Computed values

With r²SCAN+rVV10 on rev-vdW-DF2 geometries, we obtain for an ordered monolayer of the amine C8H19N (R-NH2 → RNH2*, R = octyl) on bare tetragonal SrTiO3(001), TiO2-ended (surface density 3.3 molecules per nm², 1 in each cell) (remark: not checked against measurements) a monolayer formation energy per molecule from the uncoated substrate and the vapor (negative values favorable) of -1.86 eV.